potassium silver sulfide (KAg₃S₂) (C2/m) by r2SCAN+rVV10 -> net moment 0.00 μB per atom
CaCO₃ (P6₃22) by r2SCAN -> net moment 0.00 μB per atom
ReZn intermetallic (R3̄m) by r2SCAN -> net moment 0.00 μB per atom
potassium manganese iron oxide (KMnFeO₄) (Pc) by r2SCAN+U (remark: the magnetic order is undecided) -> net moment 0.29 μB per atom
MnVO3(AsO4) (P1) by r2SCAN -> net moment 0.00 μB per atom
Ba₃Sn₈ intermetallic (P3̄m1) by LDA -> net moment 0.00 μB per atom
manganese iron oxide (Mn₂Fe₆O₁₁) (P1) by r2SCAN (remark: the magnetic order is undecided) -> net moment 0.02 μB per atom
Pd5Cu10Sn3 (I4mm) by r2SCAN -> net moment 0.00 μB per atom
Nd2Cu2Cd (Cmmm) by r2SCAN (remark: 4f moments left out) -> net moment 0.00 μB per atom
MgCd2S3 (Immm) by r2SCAN+rVV10 -> net moment 0.00 μB per atom
barium chromium oxide (Ba₅Cr₅O₁₄) (P3̄m1) by r2SCAN+U (remark: the magnetic order is undecided) -> net moment 0.00 μB per atom
barium manganese cobalt arsenide (Ba₂Mn₃CoAs₄) (C2/m) by r2SCAN -> net moment 0.00 μB per atom
Os2OCl8 (P-1) by HSE06+D3 -> net moment 0.00 μB per atom
KLaCrOsO6 (F-43m) by r2SCAN -> net moment 0.00 μB per atom
potassium beryllium hydride (KBe₂H₅) (C2) by r2SCAN -> net moment 0.00 μB per atom
silver lead mercury oxide (Ag₄PbHgO₄) (C2) by r2SCAN+rVV10 -> net moment 0.00 μB per atom